Calculated properties

According to PBEsol, cubic Fe in Im-3m has an atomic magnetic moment of Fe of 2.11 μB.